When an O atom (bonded to 2 In and 1 Zn; to 3 In and 1 Zn without the defect; 2.66 Å from the defect) at an O vacancy (charge +2; the missing O was bonded to 1 In, 1 Ga and 2 Zn; nearest metals Ga at 2.1 Å, Zn at 2.4 Å, In at 2.6 Å, Zn at 2.8 Å and In at 3.1 Å) in amorphous In-Ga-Zn-O (In:Ga:Zn = 2:1:2) is calculated with r²SCAN (remark: not checked against measurements; a learned potential made the glass; includes a lasting rearrangement of the glass; without the cell's charged background, about 0.2 eV higher per unit of positive charge; with the core hole its sign may differ), the O 1s XPS binding energy shift (initial-state approximation) referenced to the mean of all O sites in the defect-free film is -0.36 eV and the initial-state ΔBE(O 1s) vs. the same atom without the defect is 0.09 eV.
We ran DD-PBE0 on HSE06 geometries on the titanium-fluorine pair (TiGa–FO) in beta-Ga2O3 (charge +1, spin 1/2, on the O site with 3 Ga at a mean 1.91 Å and the Ga site with 6 O at a mean 2.00 Å, about C1 symmetry, nucleus: Ga with 5 O at 1.91 to 2.00 Å, 3.25 Å from the atom with the most spin) (remark: the isotropic part lacks core polarization) and found that its gallium-69 contact hyperfine constant is 36.9 MHz and its axial hyperfine coupling constant b of ⁶⁹Ga (with A∥ = a + 2b) is 0.91 MHz.
When an added O atom (bonded to 6 Ti at 2.21 to 2.24 Å; 3.5 Å into the electrode from the electrode's outer plane that the polarization points towards) at O on N's site (3.5 Å into the electrode from the electrode's outer plane that the polarization points towards) in a stack of TiN(111)/o-Hf0.5Zr0.5O2/TiN(111) capacitor is calculated with r2SCAN ΔSCF (remark: atoms' shifts narrowly missed their lab check; one small model of the interface; the stack's own moments are left out; the shift's zero is unsure by a few tenths of an eV; includes this model's interface dipole), the O 1s BE shift with respect to the mean pristine orthorhombic Hf0.5Zr0.5O2 line between 3 and 5.5 Å from the metal is -0.27 eV.
We ran r2SCAN+rVV10 on SiMe3(NMe2) adsorbed on α-quartz SiO2(0001) with 9.7 F per nm² (coverage 0.70 × 10¹⁴ cm⁻², molecular state) and found that its energy cost of deforming the surface to its adsorbed geometry is 1.75 eV, its adsorbate distortion energy is 0.35 eV, its interaction energy of the strained adsorbate and surface in the distortion/interaction analysis is -2.61 eV and its E_ads,nl (nonlocal dispersion part of the adsorption energy) is -0.50 eV.
We ran r2SCAN on HSE06 geometries on rhodium substituting for gallium (RhGa) in InGaZnO4 in P2/m (Ga and Zn ordered in rows, charge -1, spin 1/2, about Cs symmetry, nucleus: Zn with 4 O at 1.95 to 1.99 Å, 3.14 Å from the atom with the most spin, mean of 2 alike) (remark: the isotropic part lacks core polarization) and found that its ⁶⁷Zn Fermi contact parameter a is -5.27 MHz and its ⁶⁷Zn anisotropic hyperfine constant b (A∥ = a + 2b) is -0.85 MHz.
We ran RPBE on Pt diffusion along the coincidence interface of Rh(111) with Ti-terminated TiN(111) (matched at 16:13 surface cells, rotated by 13.9°, TiN strained by -0.4% and -0.4%) (remark: the same calculation in r2SCAN missed its lab check; an idealized interface; metastable, as the host can rebuild around the defect) and found that its relative energy of the substitutional Pt–vacancy pair on Rh sites, referenced to the most stable Pt state there is 1.30 eV.
When Al on Ge's site next to Bi on Ge's site in diamond-cubic Ge in Fd-3m (at the measured lattice, charge 0, atom: Bi with 1 Al at 2.68 Å and 3 Ge at 2.68 Å, part of the defect) is calculated with r²SCAN, the ground-state partial charge on bismuth from Bader analysis is -0.28 e.
When the reaction of aqueous HF2⁻ with Si(SiH3)3-Cl (a cluster model of Si after halogen etching) that breaks the Si-Cl bond (no further explicit solvent waters, etchant at 1 M, associative pathway) is calculated with ωB97M-V/SMD//B3LYP-D4 (remark: this method missed its lab check; the change with temperature is unreliable; rough, as its top isn't a saddle; with so few waters the barrier may be far off), the Δ‡G at 80 °C (greatest increase from the reactants or any preceding local minimum) is 30.1 kJ mol⁻¹ and the per-bond log10 TST rate (rate in s⁻¹) for 1 M etchant at T = 80 °C is 8.4.
When the removal of one surface atom as SiBr4(g) on β-Si3N4(10-10) after N → 3 Br substitution at 2.3 sites/nm² on the clean surface (lateral cell area of 1.32 nm²) is calculated with RPBE//r2SCAN+rVV10 (remark: not checked against measurements; a rebuilt layer, which a real surface needn't reach; an upper bound), the lowest removal energy found among the sites, with any ligands supplied by the surface is 3.49 eV.
We ran rev-vdW-DF2 on atomic O on the Al-terminated γ-TiAl(110) surface (indices of the four-atom cell, the most weakly bound atom of an adsorbed layer of 10.2 O atoms/nm² (7 per cell), with the others left on the surface, most stable site) and found that its max. host atom displacement (combined effect of all O in the cell) is 0.48 Å and its O-induced host strain energy (supercell total for all O atoms) is 1.65 eV.
When a C atom (bonded to 2 H, N and C) of intact adsorbed HNEtMe on bare TiN(100) (coverage 0.86 per nm²) is calculated with r2SCAN ΔSCF on r2SCAN+rVV10 geometries (remark: not checked against measurements), the initial-state part of the C 1s shift (relative to C bonded to 2 H, N and C in gaseous HNEtMe, after adding the adsorbate-free surface's work function) is 0.87 eV.
When the reaction SiH2I2* → SiH2I* + I* on Si-terminated NbSi2(10-12) precovered with 7.8 CH3O per nm² (1.53 nm² cell) is calculated with r2SCAN+rVV10//rev-vdW-DF2 (remark: the same calculation in rev-vdW-DF2 missed its lab check on clean surfaces' barriers; the saddle has no imaginary mode on a rigid slab; the surface itself rearranges; the layer rearranges into a higher form than its reference, and a lower one may exist; any barrier to entering the layer is left out), the apparent activation energy relative to the gas-phase reactant is 2.43 eV.
We ran rev-vdW-DF2 on interstitial N in the subsurface of Al/Ni-terminated NiAl(110) (least strongly bound atom of the N adlayer (5.7 nm⁻², 4 per cell), lowest-energy site at a depth of 2.15 to 4.3 Å, other adatoms remaining on the surface) and found that its height of the nitrogen atom over the uppermost atoms of the pristine surface is -2.20 Å, its closest nitrogen–nickel contact distance is 1.89 Å, its closest nitrogen–aluminum contact distance is 1.90 Å, its distance d_N–N to the nearest neighbouring N of the overlayer is 3.16 Å and its Bader charge on N is -1.99 e.
We ran r2SCAN molecular dynamics on the recoil ejection of Al from the surface of initially clean Al(110) with 1.1 O atoms added per nm² (outward kick perpendicular to the surface on the Al atom (6 Al-Al plus 1 Al-O surface bonds, 0.43 Å below the top atom), 0.90 nm² supercell at 0 K, one trajectory after 5.551 eV recoil) and found that its Al height change z(73.67 fs) − z(0) is 3.52 Å, its Al height change z(91.44 fs) − z(0) is 4.01 Å and its Al height change z(112.44 fs) − z(0) is 4.51 Å.
When the decomposition of adsorbed Ir(CH2CHCH2)3 to adsorbed Ir(CH2CHCH2)2 and CH2CHCH2 over the iridium (111) surface with 1.9 preadsorbed CH2CHCH2 per square nanometer (simulation cell of 1.61 nm² in the surface plane) is calculated with harmonic transition-state theory on rev-vdW-DF2 (remark: this method missed its lab check on clean surfaces' barriers; may be too fast, as any rise to the separated fragments isn't counted), the log10 of the forward rate constant in s⁻¹ at 200 °C is 6.8, the log10 of the forward rate constant in s⁻¹ at 300 °C is 8.0 and the log10 of the forward rate constant in s⁻¹ at 400 °C is 8.9.
When an O atom (bonded to 3 In; 3.31 Å from the defect) at an O vacancy holding one H (charge -1; as H on metal; the missing O was bonded to 2 In and 2 Ga; nearest metals Ga at 1.8 Å, In at 2.4 Å, Ga at 2.5 Å, In at 3.1 Å and In at 3.3 Å) in amorphous In-Ga-Zn-O (In:Ga:Zn = 2:3:1) is calculated with r²SCAN (remark: not checked against measurements; a learned potential made the glass; it may ionize in a larger cell; metals trap two of the electrons, and in HSE06 such forms are almost never as stable as charge +1; without the cell's charged background, about 0.2 eV higher per unit of positive charge; with the core hole its sign may differ), the O 1s XPS binding energy shift (initial-state approximation) referenced to the mean of all O sites in the defect-free film is -0.32 eV and the initial-state ΔBE(O 1s) vs. the same atom without the defect is 0.09 eV.